Simulation summary

When the (110) surface plane of cubic Ag1 Pd1 Sr2 (Fm-3m) (10.6-Å-thick slab) is calculated with r²SCAN, the work function φ is 2.4 eV.

We ran SCAN+rVV10 on Si substituting for Al in TaCo2Al (Fm-3m) (1 in 8) and found that its DOS near E_F (about ±0.4 eV) is 0.176 states/eV per atom, its spin polarization P close to the Fermi level is 98.84 %, its cell spin magnetic moment is 17 μB and its highest spin moment of any atom is 1.212 μB.

When tetragonal In1 Pt1 Rh1 Sc1 (I-4m2) is calculated with PBEsol, the bulk modulus is 168 GPa.

When orthorhombic lead dioxide (Pnma) is calculated with MS0 (remark: doubtful: the average over energy may be far from the value at the Fermi level itself, and can even change the other way), the DOS near E_F (about ±0.4 eV) is 0.608 states/eV per atom.